Simulation summary

When tetragonal NbSe₈Ta(1 0 0) surface (#89) (6.0 Å film) is calculated with PBE, the near-Fermi-level density of states (DOS, window half-width ≈ 0.2 eV) is 0.466 states/eV per atom.

When orthorhombic FePTa(0 1 0) surface (#62) (7.1 Å film) is calculated with PBEsol (remark: doubtful), the near-Fermi-level density of states (DOS, window half-width ≈ 0.2 eV) is 0.822 states/eV per atom.

We ran PBE on orthorhombic Ge₂PdPt(1 0 0) surface (#31) (5.5 Å film) and found that its near-Fermi-level density of states (DOS, window half-width ≈ 0.2 eV) is 0.472 states/eV per atom.

We ran PBE on tetragonal GeLaPt(1 1 0) surface (#109) (7.6 Å film) and found that its near-Fermi-level density of states (DOS, window half-width ≈ 0.2 eV) is 0.736 states/eV per atom.

We ran LDA on trigonal AgIn₃Ni(112̄0) surface (#156) (7.0 Å film) and found that its near-Fermi-level density of states (DOS, window half-width ≈ 0.2 eV) is 0.482 states/eV per atom.

When collapsed tetragonal As₂CaFe₂(1 0 1) surface (7.3 Å film) is calculated with PBE (remark: doubtful), the near-Fermi-level density of states (DOS, window half-width ≈ 0.2 eV) is 1.275 states/eV per atom.

When the (100) surface of NiCuAl (Imm2) (6.8 Å film) is calculated with PBE, the near-Fermi-level density of states (DOS, window half-width ≈ 0.2 eV) is 0.576 states/eV per atom.

We ran PBE on face-centered cubic Ti(1 1 0) surface (18.6 Å film) and found that its near-Fermi-level density of states (DOS, window half-width ≈ 0.2 eV) is 1.613 states/eV per atom.

When trigonal CoCuNi(112̄0) surface (#156) (6.2 Å film) is calculated with PBEsol, the near-Fermi-level density of states (DOS, window half-width ≈ 0.2 eV) is 1.138 states/eV per atom, the spin polarization around the Fermi energy is -68.59 % and the largest on-site spin moment is 1.857 μB.

When hexagonal MoN₂V(112̄0) surface (#187) (7.1 Å film) is calculated with PBE, the near-Fermi-level density of states (DOS, window half-width ≈ 0.2 eV) is 0.579 states/eV per atom.

When tetragonal Mn₂Sb (#129) is calculated with PBEsol (remark: not the ground state), the near-Fermi-level density of states (DOS, window half-width ≈ 0.2 eV) is 0.869 states/eV per atom, the spin polarization around the Fermi energy is -29.60 % and the largest on-site spin moment is 3.023 μB. Measurements on Mn2Sb (P4/nmm) find an ordered moment of 3.87 μB (Cu2Sb type, for Mn, site M(II)).

When hexagonal HfN₂V (#187) is calculated with PBE, the near-Fermi-level density of states (DOS, window half-width ≈ 0.2 eV) is 0.463 states/eV per atom and the mean magnitude of the group velocity on the Fermi surface is 3.158 10⁵ m/s.

We ran PBEsol on hexagonal SiTi (#194) (remark: doubtful) and found that its near-Fermi-level density of states (DOS, window half-width ≈ 0.2 eV) is 0.532 states/eV per atom.

When orthorhombic IrSi₂Ti(0 1 0) surface (#26) (9.3 Å film) is calculated with PBE, the near-Fermi-level density of states (DOS, window half-width ≈ 0.2 eV) is 0.692 states/eV per atom.

When monoclinic Nb₄Ru₅Ta(1 0 0) surface (#12) (6.6 Å film) is calculated with PBEsol, the near-Fermi-level density of states (DOS, window half-width ≈ 0.2 eV) is 0.905 states/eV per atom.

When a 2D sheet of rhombohedral SeTaTe (#160) (2 layers) is calculated with PBEsol, the near-Fermi-level density of states (DOS, window half-width ≈ 0.2 eV) is 0.883 states/eV per atom.

When orthorhombic HfN₂Ti(0 1 0) surface (#59) (6.6 Å film) is calculated with r²SCAN+rVV10, the near-Fermi-level density of states (DOS, window half-width ≈ 0.2 eV) is 0.360 states/eV per atom.

When a thin film exposing the (110) face of AuLa (about 10 Å thick) is calculated with PBE, the near-Fermi-level density of states (DOS, window half-width ≈ 0.2 eV) is 0.940 states/eV per atom.

We ran PBE on monoclinic Bi₂Ni(0 0 1) surface (#12) (16.4 Å film) and found that its near-Fermi-level density of states (DOS, window half-width ≈ 0.2 eV) is 0.539 states/eV per atom.

When monoclinic Cu₅Pt(1 0 0) surface (#12) (20.9 Å film) is calculated with PBEsol, the near-Fermi-level density of states (DOS, window half-width ≈ 0.2 eV) is 0.349 states/eV per atom.

When a (110) film of BN (about 8 Å thick, with In for the outermost B) is calculated with PBEsol, the near-Fermi-level density of states (DOS, window half-width ≈ 0.2 eV) is 0.261 states/eV per atom.

When trigonal CrMnTe₂ (#164) is calculated with PBEsol, the near-Fermi-level density of states (DOS, window half-width ≈ 0.2 eV) is 0.638 states/eV per atom, the mean magnitude of the group velocity on the Fermi surface is 3.070 10⁵ m/s, the spin polarization around the Fermi energy is -2.65 % and the largest on-site spin moment is 3.585 μB.

We ran PBEsol on the (100) surface of NiFe (Pmmn) (5.0 Å film) and found that its near-Fermi-level density of states (DOS, window half-width ≈ 0.2 eV) is 1.231 states/eV per atom, its spin polarization around the Fermi energy is -69.58 % and its largest on-site spin moment is 2.953 μB.

We ran PBE on a 2D sheet of monoclinic S₂Se₂SnV (#12) (2 layers) and found that its near-Fermi-level density of states (DOS, window half-width ≈ 0.2 eV) is 0.495 states/eV per atom, its spin polarization around the Fermi energy is 54.76 % and its largest on-site spin moment is 0.951 μB.

When tetragonal Ga₂MgSc₂(1 0 0) surface (#127) (3.6 Å film) is calculated with PBEsol, the near-Fermi-level density of states (DOS, window half-width ≈ 0.2 eV) is 1.268 states/eV per atom.

When tetragonal Cu₂Se₂Tl (#139) is calculated with WC, the near-Fermi-level density of states (DOS, window half-width ≈ 0.2 eV) is 0.444 states/eV per atom.

We ran LDA on hexagonal PTa(112̄0) surface (#187) (11.5 Å film) and found that its near-Fermi-level density of states (DOS, window half-width ≈ 0.2 eV) is 0.450 states/eV per atom.

When B2 MgY (Pm-3m) is calculated with PBE, the near-Fermi-level density of states (DOS, window half-width ≈ 0.2 eV) is 1.279 states/eV per atom and the mean magnitude of the group velocity on the Fermi surface is 3.084 10⁵ m/s.

We ran PBE on hexagonal C₂NbTa(112̄0) surface (#187) (7.3 Å film) and found that its near-Fermi-level density of states (DOS, window half-width ≈ 0.2 eV) is 0.511 states/eV per atom.

We ran rev-vdW-DF2 on a sheet of HfSTe (P3m1) (2 layers) and found that its near-Fermi-level density of states (DOS, window half-width ≈ 0.2 eV) is 0.163 states/eV per atom.

We ran r2SCAN on a thin film exposing the (100) face of CoGe (about 11 Å thick) and found that its near-Fermi-level density of states (DOS, window half-width ≈ 0.2 eV) is 0.623 states/eV per atom.

When orthorhombic Ag₃Sn(1 0 0) surface (9.8 Å film) is calculated with RPBE, the near-Fermi-level density of states (DOS, window half-width ≈ 0.2 eV) is 0.275 states/eV per atom.